Ta8Ni7B6 (space group R-3) by r2SCAN meta-GGA => shear modulus 57 GPa, modulus of elasticity in tension 158 GPa